Calculated properties

PW91 predicts that YHfRu2 (space group P4/mmm) (-3.6% biaxial strain in the (001) plane) has a density of states within about 0.2 eV of the Fermi energy of 0.420 states/eV per atom and a Fermi velocity averaged over the Fermi surface of 6.617 10⁵ m/s. RPBE gives L12 Fe₃Pt (space group Pm3̄m) (under 9 GPa) a density of states within about 0.2 eV of the Fermi energy of 1.051 states/eV per atom, a spin polarization near the Fermi level of -64.22 % and a maximum site-projected spin moment of 2.698 μB. As measured, Fe3Pt (ordered fcc, Pm-3m) at ambient pressure has an ordered moment of 2.7 μB (for Fe).